Simulation summary

Compound; Space group; System; Method; Remark; Result
MnTiF6; P-1; -3% biaxial strain in the (010) plane, other dimensions held; PBEsol+DMFT; -; "largest long-lived d-shell local moment in the paramagnetic state 4.890 Bohr magnetons; instantaneous d-shell moment (maximum over sites) 4.900 Bohr magnetons"
Na2SiMoN4; #82; +4.5% (001) biaxial strain, out-of-plane dimension fixed; r2SCAN meta-GGA; doubtful; harmonic average of the effective mass of holes over crystal directions 1.824 m_0